DFT results

crystal	symmetry	system	method	result
Hf$_2$S$_6$Sn	P$\bar{3}$m1, No. 164	pressurized to 1 GPa	M08-HX	calculated band gap 4.2 eV
Pt$_5$Ta	Cmmm, No. 65	-	DFT-r2SCAN	density of states within about 0.2 eV of the Fermi energy 0.698 states/eV per atom